DFT results

Task: estimate the PBE+D3(BJ) result for Nb1 S1 Se1 [#187] (+1% uniaxial strain along [1-100]).
Answer: elastic strain energy 0.738 meV atom⁻¹ and σ_uniaxial (tensile > 0) 1.430 GPa

Task: estimate the MACE-MPA-0 (machine-learned potential) result for Au1 Cu1 Pd1 Sn1 [#25] (-3.6% biaxial strain in the (100) plane).
Answer: elastic strain energy 19.30 meV atom⁻¹ and average in-plane stress (σxx + σyy)/2 (tensile > 0) -5.720 GPa

Q: What does PET-OMat-S+D3(BJ) (machine-learned potential) give for calcium hexaboride [#221] (+0.8% biaxial strain in the (110) plane)?
A: The elastic strain energy is 1.155 meV atom⁻¹ and the average in-plane stress (σxx + σyy)/2 (tensile > 0) is 2.243 GPa.

Q: What does MEAM (force field) give for B1 aluminum nitride (+2% biaxial strain in the (111) plane, other dimensions held)?
A: The elastic strain energy is 14.51 meV atom⁻¹ and the average in-plane stress (σxx + σyy)/2 (tensile > 0) is 12.80 GPa.

Q: What does MACE-MPA-0 (machine-learned potential) give for Be1 Se1 Te1 Zn1 [#156] (-1.5% biaxial strain in the (0001) plane)?
A: The elastic strain energy is 3.876 meV atom⁻¹ and the average in-plane stress (σxx + σyy)/2 (tensile > 0) is -1.798 GPa.

Q: What does DFT (r2SCAN) give for C1 Nd1 Rh3 [#221] (-1.5% biaxial strain in the (001) plane)?
A: The elastic strain energy is 6.191 meV atom⁻¹ and the average in-plane stress (σxx + σyy)/2 (tensile > 0) is -4.434 GPa.

Task: estimate the PET-MAD-S 1.6 (machine-learned potential) result for Cu3 In1 O2 [#3] (+3.6% biaxial strain in the (001) plane).
Answer: elastic strain energy 5.178 meV atom⁻¹ and average in-plane stress (σxx + σyy)/2 (tensile > 0) 1.593 GPa

Q: What does PBE+D3(BJ) give for Ag1 Cl4 In1 [#12] (+1.5% biaxial strain in the (100) plane)?
A: The elastic strain energy is 1.769 meV atom⁻¹ and the average in-plane stress (σxx + σyy)/2 (tensile > 0) is 0.839 GPa.

Q: What does SevenNet-l3i5 (machine-learned potential) give for Sc2MnSe4 [Fd-3m] (-4.5% uniaxial strain along [001], other dimensions held)?
A: The elastic strain energy is 11.55 meV atom⁻¹ and the σ_uniaxial (tensile > 0) is -3.186 GPa.

Q: What does MACE-MPA-0 (machine-learned potential) give for Si3Ge3N8 [Pm] (-2.25% biaxial strain in the (001) plane, other dimensions held)?
A: The elastic strain energy is 19.10 meV atom⁻¹ and the average in-plane stress (σxx + σyy)/2 (tensile > 0) is -12.38 GPa.

Task: estimate the GFN1-xTB (tight binding) result for W4S7Se [P3m1] (+2.4% uniaxial strain along [1-100], other dimensions held).
Answer: elastic strain energy 5.912 meV atom⁻¹ and σ_uniaxial (tensile > 0) 4.444 GPa

Q: What does DFT (PBEsol) give for ordered Ba₀.₅Sr₀.₂₅Ca₀.₂₅TiO₃ [#139] (-3% biaxial strain in the (110) plane) (remark: doubtful)?
A: The elastic strain energy is 27.82 meV atom⁻¹.

Task: estimate the EAM (force field) result for Al3 Zr4 [#191] (+2.4% biaxial strain in the (0001) plane) (remark: doubtful: it relaxed to a cell whose proportions differ from the given one's by over 8%).
Answer: elastic strain energy 12.26 meV atom⁻¹ and average in-plane stress (σxx + σyy)/2 (tensile > 0) 3.873 GPa

Q: What does MACE-MPA-0 (machine-learned potential) give for ordered Ta₀.₇₅Nb₀.₂₅C [#65] (-3% uniaxial strain along [010], other dimensions held)?
A: The elastic strain energy is 25.60 meV atom⁻¹ and the σ_uniaxial (tensile > 0) is -25.59 GPa.

Task: estimate the MACE-MPA-0 (machine-learned potential) result for ordered Ge₀.₂₅Si₀.₇₅ [#12] (+1.5% uniaxial strain along [100], other dimensions held).
Answer: elastic strain energy 2.315 meV atom⁻¹ and σ_uniaxial (tensile > 0) 2.317 GPa

Task: estimate the DFT (PBE) result for CdHgSTe [R3m] (-1.5% biaxial strain in the (0001) plane).
Answer: elastic strain energy 3.108 meV atom⁻¹ and average in-plane stress (σxx + σyy)/2 (tensile > 0) -1.074 GPa

Task: estimate the DFT (PBE) result for Cd6TeS3Se2 [Cm] (-1% biaxial strain in the (001) plane).
Answer: elastic strain energy 1.121 meV atom⁻¹ and average in-plane stress (σxx + σyy)/2 (tensile > 0) -0.627 GPa

Q: What does PET-OMat-S (machine-learned potential) give for Co3 Mo1 Rh3 Ti1 [#99] (+1.6% biaxial strain in the (001) plane, other dimensions held)?
A: The elastic strain energy is 9.554 meV atom⁻¹ and the average in-plane stress (σxx + σyy)/2 (tensile > 0) is 7.147 GPa.

Q: What does SevenNet-0 (machine-learned potential) give for Bi1 Hf2 K1 O6 [#25] (+3% uniaxial strain along [010], other dimensions held)?
A: The elastic strain energy is 8.292 meV atom⁻¹ and the σ_uniaxial (tensile > 0) is 5.912 GPa.

Task: estimate the PET-MAD-S 1.6 (machine-learned potential) result for ordered Hf₀.₅Ti₀.₅NbN₂ [#25] (-1.5% biaxial strain in the (001) plane).
Answer: elastic strain energy 7.024 meV atom⁻¹ and average in-plane stress (σxx + σyy)/2 (tensile > 0) -7.108 GPa

Q: What does PET-OMAD-S (machine-learned potential) give for colquiriite LiCAF (+1% biaxial strain in the (0001) plane)?
A: The elastic strain energy is 0.764 meV atom⁻¹ and the average in-plane stress (σxx + σyy)/2 (tensile > 0) is 1.048 GPa.

Task: estimate the MACE-MPA-0 (machine-learned potential) result for Ti2Pt2GeSi [R3m] (+1.6% biaxial strain in the (0001) plane, other dimensions held).
Answer: elastic strain energy 10.24 meV atom⁻¹ and average in-plane stress (σxx + σyy)/2 (tensile > 0) 5.630 GPa

Q: What does DFT (PBEsol) give for sodium hexafluoroantimonate [#225] (+0.8% uniaxial strain along [110])?
A: The elastic strain energy is 0.027 meV atom⁻¹ and the σ_uniaxial (tensile > 0) is 0.103 GPa.

Q: What does rSCAN give for strontium aluminum niobate [#123] (-2% biaxial strain in the (100) plane)?
A: The elastic strain energy is 12.88 meV atom⁻¹ and the average in-plane stress (σxx + σyy)/2 (tensile > 0) is -8.482 GPa.

Q: What does DFT (r2SCAN) give for ordered AlP₀.₂₅As₀.₇₅ [#25] (-1.6% biaxial strain in the (001) plane)?
A: The elastic strain energy is 4.662 meV atom⁻¹ and the average in-plane stress (σxx + σyy)/2 (tensile > 0) is -2.114 GPa.

Q: What does rev-vdW-DF2 give for ruthenium tetroxide [#15] (-0.8% uniaxial strain along [001])?
A: The elastic strain energy is 0.158 meV atom⁻¹ and the σ_uniaxial (tensile > 0) is -0.166 GPa.

Q: What does DFT (PBE) give for wurtzite AlSb [P63mc] (+2.4% biaxial strain in the (0001) plane)?
A: The elastic strain energy is 11.64 meV atom⁻¹ and the average in-plane stress (σxx + σyy)/2 (tensile > 0) is 2.502 GPa.

Task: estimate the DFT (LDA) result for S1 Sb2 Te2 [#160] (+1% biaxial strain in the (0001) plane, other dimensions held).
Answer: elastic strain energy 2.111 meV atom⁻¹ and average in-plane stress (σxx + σyy)/2 (tensile > 0) 1.180 GPa

Q: What does DFT (LDA) give for As3 Cd4 Rb1 [#166] (+2% biaxial strain in the (0001) plane, other dimensions held)?
A: The elastic strain energy is 7.650 meV atom⁻¹ and the average in-plane stress (σxx + σyy)/2 (tensile > 0) is 2.317 GPa.

Task: estimate the r²SCAN+D3(BJ) result for ordered MoS₀.₅SeTe₀.₅ [#6] (-3% uniaxial strain along [010]).
Answer: elastic strain energy 11.08 meV atom⁻¹ and σ_uniaxial (tensile > 0) -5.717 GPa

Q: What does DFT (PBE) give for alumina [#160] (+0.75% uniaxial strain along [11-20])?
A: The elastic strain energy is 0.345 meV atom⁻¹ and the σ_uniaxial (tensile > 0) is 1.754 GPa.

Q: What does DFT (PBEsol) give for Ba1 O9 Pb2 Sn3 [#123] (+4.5% uniaxial strain along [110], other dimensions held)?
A: The elastic strain energy is 20.93 meV atom⁻¹ and the σ_uniaxial (tensile > 0) is 10.81 GPa.